Computed values

r2SCAN ΔSCF on r2SCAN+rVV10 geometries predicts that a surface O atom (bonded to H and Si, and to Hf of the adsorbate; donating an H bond to O; 0.1 Å below the adsorbate-free surface's top heavy atom) beside the adsorbed product of the step O-HfCl3* + H2O2 → O-HfCl2(OOH)* + HCl (earlier: HfCl4 binds at O-H and loses Cl as HCl) on SiO₂(101) (α-cristobalite, single SiOH: 4.9 nm⁻²) (coverage 0.61 per nm²) (remark: its lab check passed, but had no case like this; the product may have lower forms) has an O 1s BE (vs. E_vac of the adsorbate-free surface, one-point calibration to experiment) of 539.44 eV, a ΔBE(O 1s) vs. the substrate peak of 1.47 eV, an O 1s initial-state shift vs. the substrate line of 1.35 eV and an O 1s final-state shift vs. the substrate line of 0.12 eV.